DFT results

InGaZnO4 quenched into the amorphous state at 3 K ps⁻¹, O atom (bonded to 1 Ga and 2 Zn; 2.75 Å from the defect) at interstitial H (charge -1; as a hydroxyl; nearest metals Ga at 2.4 Å, In at 2.4 Å, Zn at 2.4 Å, In at 2.7 Å and Ga at 3.4 Å)
functional: LAK on r2SCAN geometries
remark: such values missed their lab check; a learned potential made the glass; metals trap two of the electrons, and in HSE06 such forms are almost never as stable as charge +1; includes a lasting rearrangement of the glass
¹⁷O QCC (C_Q): 4.38 MHz

amorphous HfO2 with 6.7 OH per nm², reaction O-H* + HfCp2Me2 → O-Hf(C5H5)Me2* + CpH (HfCp2Me2 = bis(cyclopentadienyl)dimethylhafnium) at a full inhibitor layer of aniline (bound by aniline + OH* → C6H6N* + H2O; 4.2 per nm²), 1.19 nm² cell, gas at 10 Pa
functional: transition-state theory on rev-vdW-DF2//r2SCAN+rVV10
remark: not checked against measurements; from a constrained structure, not a true saddle; one patch of a glass that a learned potential made; with estimated vibrations
log k (base 10, k in s⁻¹) for the surface reaction from the adsorbed state at 250 °C: -47.3

F atom transfer from adsorbed SiF3 to the Si-terminated Mo5Si3(110) surface, leaving SiF2*
functional: r2SCAN+rVV10//rev-vdW-DF2
remark: not checked against measurements
reaction energy relative to isolated adsorbed species, without coadsorbate interactions: 0.30 eV

aqueous [AlCl2(H2O)4]⁺, octahedral, singlet
functional: ωB97M-V/SMD//B3LYP-D4 with no outer waters
remark: a structure keeps a stray imaginary mode
Al partial atomic charge (IAO): 1.24 e
mean IAO partial charge on the Cl ligands: -0.54 e
mean IAO charge of the aqua ligands: 0.21 e
intrinsic atomic orbital (IAO) charge of the most positive hydrogen: 0.451 e

AlN(0001) with 0.75 ML NH2 + 0.25 ML NH3 on the surface Al atoms, reaction N-H* + HfCp(NMe2)3 → N-Hf(C5H5)(NMe2)2* + HNMe2 (HfCp(NMe2)3 = (cyclopentadienyl)tris(dimethylamido)hafnium), 1.00 nm² supercell
functional: HSE06-D3(BJ)//r2SCAN+rVV10
remark: r2SCAN+rVV10 missed its lab check on barriers; the polar slab has an unscreened field; the product isn't quite the equation's
activation barrier from the adsorbed state: 2.28 eV
transition-state energy relative to the separated reactants: 1.45 eV

β-Si3N4(0001) with surface densities of 6.0 nm⁻² for NH2 and 6.0 nm⁻² for NH, cell's unreacted N-H bonds (11, held in place) around the step N-MoF5* + N2H4 → N-MoF4(NHNH2)* + HF (earlier: MoF6 binds at N-H and loses F as HF; one surface proton had also moved), cell area 1.5 nm²
functional: PBEsol Born charges
remark: not checked against measurements; rough, from few k-points
total IR int. of their str. modes (before step, out-of-plane E-field): 124 km/mol

amorphous SiO2 with 4.1 OH per nm², reaction O-H* + WF6 → O-WF5* + HF at a full inhibitor layer of acetic acid (bound by AcOH + OH* → C2H3O2* + H2O; 3.4 per nm²), less one molecule per cell,, 1.45 nm² cell, gas at 10 Pa
functional: transition-state theory on optB88-vdW//r2SCAN+rVV10
remark: not checked against measurements; one patch of a glass that a learned potential made; the slab has a lower form; with estimated vibrations
log10 of the site-normalised net rate (s⁻¹) at 250 °C, parallel reactions not considered: -4.1
log10 of the site-normalised net rate (s⁻¹) at 400 °C, parallel reactions not considered: -3.2
log10 of the site-normalised net rate (s⁻¹) at 550 °C, parallel reactions not considered: -2.5

TaSi2 (space group P6222), Mo on Si's site
functional: DFT-r2SCAN
Bader charge on Mo: 0.04 e
local magnetic moment on Mo: 0.0 μ_B
V_rel: 6.5 Å³
d_min(Mo-Si): 2.62 Å
d_min(Mo-Ta): 2.65 Å

substitutional F on the O site in amorphous In-Ga-O (In:Ga = 1:2), O site originally coordinated by two Ga (1.89, 2.10 Å) and two In (2.21, 2.24 Å), Fermi level at the CBM, relative to ½F2 and ½O2
functional: HISS
remark: a learned potential made the glass; not checked against measurements; one site in one model
energy required to form the defect in charge state +1: -0.73 eV

gaseous AlH2(iPr)
functional: PBE0-D3(BJ)
μ: 0.72 D
E_HOMO: -7.17 eV
computed HOMO/LUMO gap, ΔEH-L: 5.76 eV
zero point energy: 276.3 kJ/mol
S°(298 K): 336 J/(mol K)
strongest IR band position (harmonic): 1895 cm^-1

O-deficient site (V_O) with added S close to the a-Al2O3/a-InGaZnO4 interface, 0.2 Å from interface 1 on the amorphous InGaZnO4 side
functional: HISS
remark: one site in one model; a lower structure may be missing; includes a wider rearrangement of the stack; not checked against measurements
energy released on binding a free S atom, with the Fermi level at the valence-band maximum of amorphous InGaZnO4: 7.52 eV
energy released on binding a free S atom, with the Fermi level at mid-gap of amorphous InGaZnO4: 3.96 eV

clean (0001) surface of ruthenium, C atom (in C5H4; bonded to H and 2 C, and to Ru of the surface; C-C 1.47 to 1.48 Å, C-surface Ru 2.10 Å; one of 2 alike) of the adsorbed product of the step C5H5* → C5H4* + H* (earlier: Cp is adsorbed alone), surface coverage 0.99 nm⁻²
functional: r2SCAN ΔSCF on r2SCAN+rVV10 geometries
remark: not checked against measurements; the product may have lower forms
core-level C 1s binding-energy shift (relative to C bonded to H and 2 C in gaseous CpH, 1.35 and 1.46 Å from its heavy neighbours, after adding the adsorbate-free surface's work function): -1.64 eV
initial-state part of the C 1s shift (relative to C bonded to H and 2 C in gaseous CpH, 1.35 and 1.46 Å from its heavy neighbours, after adding the adsorbate-free surface's work function): 1.55 eV
final-state (screening) part of the C 1s shift (relative to C bonded to H and 2 C in gaseous CpH, 1.35 and 1.46 Å from its heavy neighbours, after adding the adsorbate-free surface's work function): -3.19 eV

the reaction Ta(NH3)Br5* → Ta(NH2)Br5* + H* on N-terminated ε-TaN(10-11)
functional: rev-vdW-DF2
remark: this method puts whole depositions too far uphill
reaction energy relative to isolated adsorbed species, without coadsorbate interactions: -1.27 eV

the aqueous cleavage of the Hf-N bond of Hf(NH2)3-NHHf(NH2)3 (a cluster model of a nitrogen-rich nitride of Hf) by HCl, 3 further explicit waters, etchant at 1 mol/L, its parts already together, a path on which the metal first binds the new group
functional: ωB97M-V/SMD//B3LYP-D4
remark: this method missed its lab check; includes the metal's uptake of water; the metal may hold too few waters; forms with a further bridge, which can be much lower, were left out
electronic complexation energy (reactant complex minus separated reactants): -544.7 kJ/mol
electronic energy of the intermediate (bond intact, new non-water ligand on the metal) relative to separated reactants: -572.9 kJ/mol
relative electronic energy of the product complex (separated reactants set to zero): -516.1 kJ/mol

reaction of OH⁻(aq) with the low-k SiOCH model cluster Si(OSiH3)3-CH3 that cleaves the Si–C bond, extra explicit waters: 3, etchant: 1 M, mechanism: associative
functional: ωB97M-V/C-PCM//B3LYP-D4
remark: this method missed its lab check
G(reactant complex) − G(separated reactants) at 25 °C: 46.2 kJ/mol
Gibbs energy of activation Δ‡G for TS1 measured from the isolated reactants (formation of the Si-O bond, 25 °C): 59.1 kJ/mol
free energy of the adduct intermediate relative to the isolated reactants at 25 °C: 17.8 kJ/mol
Gibbs free energy of TS2 (Si–C bond cleavage with H transfer) relative to the separated reactants at 25 °C: 132.0 kJ/mol
free energy of the product complex with respect to the isolated reactants at 25 °C: -103.9 kJ/mol

gaseous Mo(allyl), name: (allyl)molybdenum
functional: binary-encounter-Bethe (BEB) theory on Hartree-Fock orbitals with an ωB97M-V threshold
remark: not checked against measurements; Hartree-Fock's electronic state may differ from DFT's
σ_ion (total, electron impact, 8 eV): 0.269 Å²
σ_ion (total, electron impact, 10 eV): 1.07 Å²
σ_ion (total, electron impact, 12 eV): 2.40 Å²
σ_ion (total, electron impact, 15 eV): 4.39 Å²
σ_ion (total, electron impact, 20 eV): 7.52 Å²
σ_ion (total, electron impact, 30 eV): 11.5 Å²

gas-phase reaction SiH2Et2 → SiH2Et + Et
functional: PBE0-D3(BJ)
Si-L bond length in the reactant (L = leaving ligand, bound through C): 1.879 Å
Wiberg-Mayer bond order to the leaving group (total): 0.91
relaxed force constant of the breaking bond: 277 N/m
atoms-in-molecules (AIM) charge on the leaving ligand in the reactant: -0.69 e
electronic dissociation energy with fragments kept at their geometries in the reactant: 396 kJ/mol

amorphous Al2O3 with 7.2 OH per nm², inhibitor layer of imidazole (bound by imidazole → imidazole*), 1.11 nm² cell
functional: rev-vdW-DF2//r2SCAN+rVV10
remark: r2SCAN+rVV10 missed its lab check on layers' densities and losses; one more molecule would fit; one patch of a glass that a learned potential made; the slab has a lower form
coverage-dependent reaction energy per added molecule (0.9 to 1.8 molecules per nm²): -0.85 eV
coverage-dependent reaction energy per added molecule (1.8 to 2.7 molecules per nm²): -0.52 eV

gaseous MoOBr, name: bromooxomolybdenum
functional: B2GP-PLYP-D3(BJ)//ωB97X-D3(BJ)
remark: not checked against measurements
vertical IP: 8.23 eV
ionization energy (adiabatic): 8.08 eV
vertical electron affinity EA_v: 1.43 eV

elementary step *SiCl2F2 → *SiClF2 + *Cl on the Si/Ti-terminated (131) facet of TiSi2 (C54 structure, a < b < c)
functional: rev-vdW-DF2
remark: this method missed its lab check
barrier height from the adsorbed reactant to the transition state: 0.15 eV
Ea,app (from the gas-phase reactant): -0.52 eV

the reaction MoO(NH3)Cl* → MoOCl* + NH3* on Mo/N-terminated β-Mo2N(001)
functional: r2SCAN+rVV10//rev-vdW-DF2
remark: this method puts whole depositions too far uphill; the program warned about an electronic state
reaction energy relative to isolated adsorbed species, without coadsorbate interactions: -0.16 eV

β-gallium oxide, substitutional As on the O site, 4-coordinate O site, mean O–Ga bond length 2.01 Å, spin-only moments 1 μB (charge +4) and 0 μB (charge +3)
functional: DFT-HSE06
remark: it has rearranged away from the named sites; one charge is never the lowest (negative U); an unsure charge correction; one vibration describes it poorly; such values missed their lab check
Huang–Rhys factor in charge state +4, starting from the geometry of charge state +3: 53
ħω_eff, charge state q = +4, along the +4/+3 configuration coordinate: 27 meV
Huang–Rhys factor in charge state +3, starting from the geometry of charge state +4: 57
ħω_eff, charge state q = +3, along the +4/+3 configuration coordinate: 23 meV
photoluminescence linewidth at 0 K for recombination of a conduction-band electron with the defect in charge state +4: 0.42 eV

isolated neutral Mg–Ir atom pair, lowest of the calculated electronic states
functional: scalar-relativistic r2SCAN
HOMO energy at 0.25 Å: -4.17 eV
HOMO energy at 0.3 Å: -2.78 eV
HOMO energy at 0.35 Å: -3.04 eV
HOMO energy at 0.4 Å: -3.19 eV
HOMO energy at 0.45 Å: -4.90 eV
HOMO energy at 0.5 Å: -5.19 eV

Si(111), with one H on each top Si atom, then modified (H replaced by F: 7.8 per nm²), recoil ejection of SiF from the surface, kick along the outward normal to the group SiF as a whole, which has 3 Si-Si bonds to the surface and whose Si lies 1.61 Å below the highest atom, 1.15 nm² cell at 0 K, one trajectory after a recoil of 7.607 eV
functional: r2SCAN molecular dynamics
Δr_max of the slab atoms as the ejected SiF comes clear: 0.44 Å

gas-phase dissociation Ni(C2Me2)(CO)2⁺ → Ni(CO)2 + MeC≡CMe⁺, C2Me2: 2-butyne
functional: ωB97M-V//ωB97X-D3(BJ)
remark: not checked against measurements; the double hybrid and the other functionals disagree
reaction energy for dissociation at 0 K: 3.72 eV

clean (110) surface of molybdenum, Cl atom (bonded to 3 Mo of the surface) of reacted SiMe3Cl (split into C3H9Si (on Mo) and Cl (on Mo)), surface coverage 0.89 nm⁻²
functional: RPBE ΔSCF on r2SCAN+rVV10 geometries
remark: its lab check passed, but had no case like this; other products may be lower
Cl 2p3/2 core-electron binding energy (CEBE) from EF on a scale anchored to one measured line: 199.45 eV

adsorbed RuI on Al-terminated RuAl(100)
functional: r2SCAN+rVV10//rev-vdW-DF2
remark: the same calculation in rev-vdW-DF2 missed its lab check
formation energy, ΔE_form, using solid Ru, HI gas and H2 gas as references: -0.62 eV

ligand-transfer intermediate in the gas-phase reaction TiF4 + Al(C2H5)3 → Ti(C2H5)F3 + Al(C2H5)2F, total spin 0, having both the existing and the new bonds
functional: ωB97X-D3(BJ)
scissile Ti–F bond distance: 2.04 Å
MBO(Ti–F) for the bond broken during the reaction: 0.37
scissile Al–C bond distance: 2.23 Å
MBO(Al–C) for the bond broken during the reaction: 0.36
r(Ti–C) for the bond made in the reaction: 2.21 Å
Mayer bond order of the Ti–C bond formed in the reaction: 0.76

Ru/Co(0001) (single adatom, 3% biaxial tensile strain)
functional: RPBE
minimum adatom–Co distance in the ground-state adsorption geometry: 2.37 Å
adatom height at the lowest-energy site, relative to the outermost atom of the clean surface: 1.79 Å
Bader charge at the most stable site: -0.14 e
magnitude of the Hirshfeld atomic spin population N↑ − N↓ of the adatom at the minimum-energy site: 2.06 μ_B
hcp-hollow energy minus fcc-hollow energy: -0.089 eV

the gas-phase dissociative electron attachment e⁻ + InCl3(AsH3) → InCl2(AsH3)⁻ + Cl
functional: ωB97M-V//ωB97X-D3(BJ)
remark: not checked against measurements
thermochemical threshold at 0 K: 0.76 eV

cubic cobalt monosilicide(301) (space group P213), outer planes as cut: Si/Si/Co/Co at depths of 0.0/0.1/0.4/0.6 Å
functional: r2SCAN+rVV10//rev-vdW-DF2
remark: not checked against measurements
vacuum work function: 4.62 eV
experiment: CoSi (P213): work function 4.87 eV (polycrystal)

ZnSe (space group F-43m), antiphase boundary on (110), after sliding sideways from the ideal structure, with 10×10²⁰ free holes per cm³
functional: DFT-r2SCAN
dilatation normal to the fault plane: 0.106 Å